Calculated properties

compound, system, method, remark, quadrupole coupling C_Q of ¹⁷O [MHz], field-gradient asymmetry η
amorphous In-Zn-O with In:Zn = 1:3, "O atom (bonded to 3 In and 1 Zn; 2.75 Å from the defect) at interstitial H (charge +1; as a hydroxyl; nearest metals Zn at 2.3 Å, In at 2.5 Å, In at 2.5 Å, In at 2.7 Å and In at 2.8 Å)", r²SCAN, such values missed their lab check; a learned potential made the glass, -1.90, 0.44